Calculated properties

formula; space group; system; theory; calculated minimum direct energy gap [eV]
Al4SiGe3P4; Cm; -1% biaxial strain in the (001) plane; HSE06; 1.484
Ag₃TiF₇; #160; -2% strain applied along the [112̄0] axis; r2SCAN+rVV10; 1.956
Sn₃SeS₅; #156; -0.75% isotropic strain within the (0001) plane; evGW0@r2SCAN; 2.387
Y₃Sc₂GaN₆; #123; constrained to the Y₃Sc₂InN₆ lattice; HSE06; 1.238